Computed values

ZnHg3S2Se2 (Cmm2) by r2SCAN meta-GGA (remark: doubtful: two programs disagree under PBEsol) → imaginary part of the refractive index at 589 nm 0.588
Ga4CuPdTi2 (Amm2) by r2SCAN meta-GGA → formation energy -0.42 eV per atom
CuCo5 (P2/m) by DFT (PBEsol) → DOS near E_F (about ±0.2 eV) 1.060 states/eV per atom, spin polarization near the Fermi level -69.69 %, largest on-site spin moment 1.602 μB
CoPd2Ni9 (I4/mmm), I4/mmm order with 56% unlike pairs by DFT (PBEsol) → V/N 11.1 A^3/atom
Li2Ti7Nb6O30 (P3) by HSE06 hybrid DFT (remark: doubtful) → orientationally averaged effective hole mass (harmonic average) 2.913 m_0
CuNa2Cl3 (I4/mmm) by r2SCAN meta-GGA → V/N 19.8 A^3/atom
AlTa2V3 (P4/mmm), same cell size and shape as V3W2Al by HSE06 hybrid DFT → computed bandgap energy 0.00 eV
CdSnPb2Te4 (R3m), ordered, space group R3m, 10% unlike pairs by DFT-LDA (remark: doubtful: it includes the strain energy of another functional's geometry) → formation energy -0.30 eV per atom
Hf3Zr2VN6 (P3m1) by DFT (PBEsol) → wavenumber of the lowest-lying optical phonon at the Brillouin zone centre (negative if imaginary) 57.47 1/cm
SnGeO3 (Cmcm) by MACE-MPA-0 (machine-learned potential) → compression modulus 41 GPa
NaLiGeTeO6 (R3) by r2SCAN meta-GGA (remark: doubtful) → orientationally averaged effective hole mass (harmonic average) 4.813 m_0
Lu3InC (Pm-3m) by WC → V/N 21.0 A^3/atom
SrAgAl3Ga3 (P4mm), -1% biaxial strain in the (100) plane by r2SCAN meta-GGA (remark: doubtful) → DOS near E_F (about ±0.2 eV) 0.225 states/eV per atom
B2 PdY by WC (remark: doubtful: it includes the strain energy of another functional's geometry) → formation energy -0.86 eV per atom; vs measured: PdY (phase not stated): formation enthalpy -190 kJ/mol, or -0.984 eV/atom (298 K, high temperature calorimetry)
Ni12CoFe3 (P4/mmm) by r2SCAN meta-GGA → compression modulus 213 GPa
Ru3Co2NiAl2 (P4/mmm) by PET-OMat-S (machine-learned potential) → compression modulus 198 GPa